DFT results

PBEsol predicts that AlCo4B in No. 97 has a net moment of 0.6 μB per atom.
PBEsol predicts that the Sn2GaSb (110) surface in No. 122 (film thickness 9.0 Å) has a work function of 4.2 eV.